Simulation summary

## aqueous-phase Si–O bond cleavage of Si(NH$_2$)$_2$(OH)–OSiH$_3$ (silicon oxynitride cluster) by HF alongside HCl, 3 further explicit waters, etchant at 1 mol/L, its parts already together, associative path
ωB97M-V/SMD//B3LYP-D4 results
remark: this method missed its lab check
G$_{rel}$ (TS4, Si-O formation, 25 °C, zero at separated reactants): -92.6 kJ mol⁻¹
ΔG of adduct intermediate IM4 with respect to the separate reactants at 25 °C: -108.2 kJ mol⁻¹
free energy of intermediate 5 (adduct) at 25 °C with respect to the separated reactants: -90.2 kJ mol⁻¹
relative free energy ΔG of the adduct intermediate Int6 at 25 °C with the separated reactants taken as zero: -82.6 kJ mol⁻¹
relative Gibbs energy of transition state 7 (separated reactants = 0), Si–O bond cleavage, 25 °C: -79.1 kJ mol⁻¹
Gibbs free energy change from the separated reactants to the product complex at 25 °C: -104.8 kJ mol⁻¹

## interphase-boundary diffusion of O along coincidence-matched Cu(111)/Al-terminated α-Al$_2$O$_3$(0001), matched at 13:4 surface cells, rotated by 13.9°, Al2O3 strained by -4.2% and -4.2%
r2SCAN results
remark: this method missed its lab check; an idealized interface; the cell's two interfaces act on each other across the thin layer
segregation energy from the energetically most favorable site in bulk copper (negative if exothermic): -2.83 eV

## MoN (Pnma), iridium hopping between interstitial positions, axes b < c < a
r2SCAN results
remark: not checked against measurements; the perfect host can distort, which makes this less sure
E$_m$ along [010]: 2.11 eV
activation energy for migration within the (100) plane: 2.41 eV
activation energy for migration in three dimensions: 2.59 eV
solution energy at the highest saddle point, relative to bulk Ir: 10.61 eV

## *RuOF₄ → *RuF₄ + *O on C₂H₅*-precovered Ru(0001), 4.9 C₂H₅* nm⁻², 1.02 nm² of surface per periodic cell
harmonic transition-state theory on RPBE//rev-vdW-DF2 results
remark: the layer has a lower arrangement that the search missed; the saddle has no imaginary mode on a rigid slab; the search may have missed a lower arrangement of the layer; may be too fast, as any rise to the separated fragments isn't counted
log₁₀ of the forward rate constant k$_f$ (s⁻¹) at 200 °C: 10.4
log₁₀ of the forward rate constant k$_f$ (s⁻¹) at 300 °C: 10.8
log₁₀ of the forward rate constant k$_f$ (s⁻¹) at 400 °C: 11.1

## HF-assisted aqueous H$_2$O$_2$ oxidation of Si-H in the Si(OSiH$_3$)(SiH$_3$)$_2$-H model cluster of native silicon oxide, 3 further explicit waters, etchant at 1 mol/L, its parts already together, multistep oxidation
LC-ωPBE-D3(BJ)/SMD//B3LYP-D4 results
remark: this method missed its lab check
Gibbs free energy of activation ΔG‡ at 25 °C for the greatest climb from the reactants or any previously reached minimum: 127.8 kJ mol⁻¹
log10 k (Eyring, per bond, k in s⁻¹, 25 °C, 1 M preassociated etchant): -9.6

## the reaction HCOOH* → HCO* + OH* on Mo(110) precovered with 2.7 N(CH3)2 per nm², 1.12 nm² cell
harmonic transition-state theory on rev-vdW-DF2 results
remark: this method missed its lab check on clean surfaces' barriers
log₁₀ of the forward rate constant k$_f$ (s⁻¹) at 200 °C: 11.7
log₁₀ of the forward rate constant k$_f$ (s⁻¹) at 300 °C: 12.0
log₁₀ of the forward rate constant k$_f$ (s⁻¹) at 400 °C: 12.2
log₁₀(k_−1/s⁻¹), reverse step, per site with θ = 1 for each reacting adsorbate, T = 300 °C: -3.0

## germanium (100) surface in the 2×1 reconstruction with one chlorine atom bonded to each dimer atom, O atom (in O4Ru; bonded to Ru, and to 2 Ge of the surface) of reacted RuO4 (inserted into a surface bond), coverage 0.78 per nm²
r2SCAN ΔSCF on r2SCAN+rVV10 geometries results
remark: its lab check passed, but had no case like this; other products may be lower
O 1s BE (vs. E$_{vac}$ of the adsorbate-free surface, one-point calibration to experiment): 537.06 eV

## wurtzite AlN (P63mc), Ca on Al's site next to Mg on Al's site, charge +1, spin 3/2, about Cs symmetry, nucleus: N with 3 Al at 1.90 to 1.95 Å and 1 Ca at 2.23 Å, 3.76 Å from the atom with the most spin, mean of 2 alike
PBEsol on HSE06 geometries results
remark: a state with opposed spins is lower; the ground state is unsure
a$_{iso}$(¹⁴N): 4.43 MHz
axial part b of the ¹⁴N hyperfine interaction (A∥ = a$_{iso}$ + 2b): 7.88 MHz
¹⁴N NQCC: 3.08 MHz
spin-up minus spin-down electron count in the atom's Voronoi cell: 0.516 electrons

## added Sn atom in a-NbN, relaxed from the largest voids, mean over sites
PBEsol on r2SCAN geometries results
remark: the same calculation in r2SCAN missed its lab check; a learned potential made the glass; an estimate, as the glass settled further at some sites; the glass settled further at some sites; single hops understate the barrier to diffusion
solution energy at the saddle point of the lowest-barrier hop, relative to bulk Sn: 3.55 eV

## water attack on cluster-modeled GaN (GaCl$_2$(H$_2$O)-NHGa(OH)$_2$(H$_2$O)) with Ga-N bond rupture in aqueous solution, 3 further explicit waters, in pure water, hydrolysis
r2SCAN-D4/SMD//B3LYP-D4 results
remark: this method missed its lab check; the metal has fewer neighbors than in many solids, so may react far more easily than its film; the metal may hold too few waters; ωB97M-V's barriers on metals are below measured ones; forms with a further bridge, which can be much lower, were left out
Gibbs free energy of activation ΔG‡ at 25 °C for the greatest climb from the reactants or any previously reached minimum: 48.9 kJ mol⁻¹
log10 k (Eyring, per bond, k in s⁻¹, 25 °C, pure water): 4.2

## one H$_2$O molecule on suspended graphene containing a double vacancy whose 4 edge atoms are replaced by N, in its physisorption well
r2SCAN+rVV10 results
remark: the molecule can also react with the sheet
center-of-mass distance from the midplane of the sheet: 2.29 Å
lateral COM distance from the defect centre: 0.33 Å
angle between the line from the molecule's O to the mean of its H and the normal that points away from the sheet: 136 degrees
Bader charge q of the molecule: -0.02 e
distance between the closest pair of molecule H and sheet N atoms: 2.10 Å
largest O-H bond length in the molecule: 0.978 Å

## a-InGaO (In:Ga = 3:1), Ga atom (bonded to 4 O; 3.87 Å from the defect) at an O vacancy (charge 0; the missing O was bonded to 3 In; nearest metals In at 1.6 Å, In at 1.8 Å, In at 2.3 Å, Ga at 3.6 Å and In at 3.8 Å)
r2SCAN results
remark: not checked against measurements; a learned potential made the glass; with the core hole its sign may differ
initial-state Ga 1s core-level binding energy shift relative to the Ga average in the defect-free film: 0.03 eV
initial-state Ga 1s core-level shift (CLS) from the same atom's binding energy in the pristine structure: -0.01 eV

## a-InGaZnO$_4$ (cooling rate 270 K/ps), O atom (bonded to 1 In, 1 Ga and 1 Zn; 2.74 Å from the defect) at two interstitial H from a split H2 (charge 0; as one H on metal and a hydroxyl; the metals nearest to either H are Zn at 1.7 Å, In at 2.1 Å, Zn at 2.5 Å, Zn at 2.5 Å and In at 2.7 Å)
r2SCAN results
remark: such values missed their lab check; a learned potential made the glass
C_Q(¹⁷O): 5.80 MHz
quadrupole asymmetry parameter η: 0.26

## low-cristobalite SiO$_2$(101) with surface fluorine at an areal density of 4.9 nm⁻², N atom (bonded to 2 C and Hf, and to Si of the surface) of intact adsorbed Hf(NEtMe)4, coverage 0.61 per nm²
PBEsol ΔSCF on r2SCAN+rVV10 geometries results
remark: not checked against measurements
nitrogen 1s core-level shift (CLS) from the N site with 2 C and one Hf as nearest neighbours in an isolated Hf(NEtMe)4 molecule: 2.14 eV

## bare Pt(111) substrate, ordered monolayer of the sulfonic acid C6H6O3S (R-SO3H → RSO3* + ½ H2, R = phenyl), 5 molecules per nm², 2 per cell
rev-vdW-DF2 results
remark: not checked against measurements; includes a rearrangement of the surface
energy change per molecule on reaction of the gas with the uncoated surface (negative if energy is released): -0.77 eV
area-normalized reaction energy with respect to the uncoated substrate and the vapor (negative values favorable): -3.9 eV/nm²

## (01-12) surface of α-AlF$_3$ at its hexacoordinate site, reaction Al(CH3CN)2* + 3 F* → Al vacancy + AlF3(CH3CN)2(g) at a top Al atom (originally bonded to 6 F), 1.92 nm² cell
r2SCAN+rVV10 results
remark: not checked against measurements; a state may be metastable
energy change on desorption of the etch product: 5.27 eV

## OH-covered bixbyite In$_2$O$_3$(111), bridging OH site density 3.4 per nm², reaction O-Sn(tBu)(NMe2)2* + H2O → O-Sn(tBu)(NMe2)(OH)* + HNMe2 (co-reactant's ligand exchange; following O-H* + Sn(tBu)(NMe2)3 → O-Sn(tBu)(NMe2)2* + HNMe2; the grafted Sn is bonded to one O of the surface), 1.78 nm² cell
r2SCAN+rVV10 results
remark: this method missed its lab check on barriers; a higher saddle may lie on the way
activation energy from the adsorbed state: 1.12 eV
E$_{TS}$ relative to separated reactants: 0.31 eV
barrier for the back reaction of the adsorbed products: 0.59 eV

## 2H-WS2 (P63/mmc) with Sb on 1% of the S sites (3.7×10²⁰ cm⁻³), bulk layered crystal, periodic array of neutral dopants, at the undoped r2SCAN+rVV10 lattice, no spin-orbit coupling
r2SCAN on r2SCAN+rVV10 geometries results
remark: not checked against measurements
energy of the conduction valley at 0.25 of the way from K to H relative to the band edge in the undoped host: 0.169 eV
shift on doping of the conduction valley located 0.25 of the way from K to H relative to the conduction band minimum: 0.017 eV

## A-La$_2$O$_3$, $\mathrm{Cr_{La}}$ center, charge -2, spin 5/2, about C1 symmetry, nucleus: O with 1 Cr at 2.03 Å and 3 La at 2.35 to 2.43 Å, 2.03 Å from the atom with the most spin, mean of 2 alike
DD-PBE0 on HSE06 geometries results
remark: this charge is never the stable one; the ground state is unsure
¹⁷O A$_{iso}$: 0.98 MHz
A$_{dip}$(¹⁷O) (A∥ = A$_{iso}$ + 2A_dip): 1.11 MHz
oxygen-17 quadrupole coupling constant (QCC): -1.49 MHz
spin-up minus spin-down electron count in the atom's Voronoi cell: 0.078 electrons

## amorphous phase of In-Ga-Zn-O with 3:1:2 cation stoichiometry, In atom (bonded to 6 O; 3.84 Å from the defect) at an O vacancy holding two H (charge 0; as two H on metals; the missing O was bonded to 4 In; nearest metals In at 2.1 Å, In at 2.2 Å, In at 2.5 Å, In at 2.5 Å and Ga at 3.6 Å)
LAK on r2SCAN geometries results
remark: such values missed their lab check, which had only other elements; a learned potential made the glass
¹¹⁵In NQCC (C_Q): 62 MHz

## adlayer of CHC on the Al-terminated (110) facet of ZrAl$_3$ in the D0₂₃ structure, 1.47 nm² cell
RPBE//rev-vdW-DF2 results
remark: not checked against measurements; the surface itself rearranges; may be far too high, as forms that rebuild the surface were set aside
average formation energy per adsorbed species at 12.2 per square nanometre, relative to CH$_4$ and H$_2$ in the gas phase: 4.32 eV

## bond scission of adsorbed CH$_3$N(C)CHCHO that gives CH$_3$N(C)CHCO* and H* on cobalt (0001)
optB88-vdW//rev-vdW-DF2 results
remark: not checked against measurements
energy change of the surface reaction, each species adsorbed on its own: -0.02 eV

## free-standing (001) slab of antipolar orthorhombic (Pbca) Hf$_{0.5}$Zr$_{0.5}$O$_2$ with 6 cation layers, indexed on a 10.0 × 5.2 × 5.1 Å cell, Hf and Zr in alternate planes, with 2 × (O replaced by NH) on each face per 53 Å² cell
PBEsol on r2SCAN+rVV10 geometries results
remark: not checked against measurements
E$_{surf}$ (mean of both faces, relative to the crystal and free NH3 and H2O at 0 K): 2.35 J/m^2
E$_{rel}$ w.r.t. bulk monoclinic P21/c, NH$_3$(g) and H$_2$O(g) at 0 K: 684.2 meV per cation
bulk energy difference ΔE, parent phase minus monoclinic (P21/c) phase: 41.1 meV per cation

## reaction SiF$_3$(OSiF$_3$) + H$_3$PO$_4$ → SiF$_3$(OP(O)(OH)$_2$) + SiF$_3$(OH) in aqueous solution, undissociated molecules at 1 mol/L in pure water, no explicit solvent
r2SCAN-D4/SMD//B3LYP-D4 results
remark: checked against only a few measurements
Gibbs free energy change for the reaction at 25 °C: 10.1 kJ mol⁻¹

## m-HfO$_2$, ($\mathrm{S_{O}}$ + $\mathrm{Ti_{Hf}}$) complex, charge -1, spin 1/2, on the O site with 3 Hf at a mean 2.08 Å, about C1 symmetry, nucleus: Hf with 6 O at 2.04 to 2.29 Å and 1 S at 2.49 Å, 3.95 Å from the atom with the most spin
PBEsol on HSE06 geometries results
remark: hardly checked against measurements for such a metal; the isotropic part lacks core polarization
isotropic component of the ¹⁷⁷Hf hyperfine tensor: 8.53 MHz
dipolar ¹⁷⁷Hf hyperfine coupling constant T (A∥ = a$_{iso}$ + 2T): 0.67 MHz

## Hf0.5Zr0.5O2/SiO2 on Si(001), Zr atom (bonded to 6 O at 1.95 to 2.33 Å; 2.1 Å from the defect's centre; 0.3 Å into the amorphous SiO2 from the SiO2/Hf0.5Zr0.5O2 interface nearest the channel's lower face) at an O vacancy (charge +1; spin moment 1 μB; 0.1 Å into the amorphous SiO2 from the SiO2/Hf0.5Zr0.5O2 interface nearest the channel's lower face) in a stack
HSE06 results
remark: one small model of the interface
ground-state Zr partial charge from intrinsic atomic orbitals: 1.56 e

## cleavage of the Ti–O bond of the titanium silicate cluster model Ti(OSiH$_3$)$_2$(OH)-OSiH$_3$ by HF$_2$⁻ in water, 3 further explicit waters, etchant at 1 mol/L, a path on which the metal first binds the new group
ωB97M-V/C-PCM//B3LYP-D4 results
remark: this method missed its lab check; rough, as its top isn't a saddle; the metal has fewer neighbors than in many solids, so may react far more easily than its film; the metal may hold too few waters; ωB97M-V's barriers on metals are below measured ones; forms with a further bridge, which can be much lower, were left out
Gibbs free energy of activation ΔG‡ at 25 °C for the greatest climb from the reactants or any previously reached minimum: 47.2 kJ mol⁻¹
common logarithm of the transition-state theory (TST) rate per bond per second in 1 molar etchant at 25 °C: 4.5

## surface Co(CH$_2$CHCH$_2$)(CO)$_3$ splitting into Co(CH$_2$CHCH$_2$)(CO)$_2$ and CO, all adsorbed, on Co/Si-terminated CoSi(100) precovered with 5.1 I per nm², 1.56 nm² cell
r2SCAN+rVV10//rev-vdW-DF2 results
remark: the same calculation in rev-vdW-DF2 missed its lab check on clean surfaces' barriers; the slab's lower magnetic state isn't used; it binds differently on the clean surface; the clean surface's value is doubtful
E$_{TS}$(covered) − E$_{TS}$(clean), both relative to the gas phase: 3.25 eV

## cubic BAs (F-43m), $\mathrm{Fe_{B}}$ center, net spin 5 μB at charge 0 and 4 μB at charge -1
DD-r2SCAN results
remark: the spin is unsure; such values missed their lab check
E$_{rel}$ (q = 0, from the q = -1 geometry): 0.05 eV
Huang–Rhys factor in charge state 0, starting from the geometry of charge state -1: 1.4
energy of the effective phonon mode at charge 0, 1D configuration coordinate for the 0/-1 transition: 34 meV
E$_{rel}$ (q = -1, from the q = 0 geometry): 0.05 eV
Huang–Rhys factor in charge state -1, starting from the geometry of charge state 0: 1.3
energy of the effective phonon mode at charge -1, 1D configuration coordinate for the 0/-1 transition: 34 meV

## TS(Ta(CH$_3$O)$_5$ + H → Ta(CH$_3$O)$_4$(HCHO) + H$_2$, gas-phase abstraction), doublet path
ωB97X-D3(BJ) results
d(C–H) of the breaking bond: 1.31 Å
Mayer bond order (MBO) of the C–H bond being broken: 0.55
forming H-H bond distance: 0.99 Å
MBO of the forming H–H bond: 0.43

## a-InGaO (In:Ga = 1:5), Ga atom (bonded to 5 O; to 4 O without the defect; 2.47 Å from the defect) at interstitial H (charge +1; as a hydroxyl; nearest metals Ga at 2.5 Å, Ga at 2.6 Å, In at 2.8 Å, Ga at 2.8 Å and In at 2.9 Å)
HSE06 on r2SCAN geometries results
remark: such values missed their lab check; a learned potential made the glass
gallium-71 quadrupolar coupling C_Q: -25.1 MHz

## single Co adatom on Cu(111) with 0.25 ML Pd substituted into the top layer
transition-state theory on PBEsol with r2SCAN+rVV10's prefactor results
remark: not checked against measurements; the added element's arrangement is assumed; only a scale, as the barrier is under 3 kT
k$_{hop}$ per path along the easiest direction (T = 400 °C): 1.2e+11 s⁻¹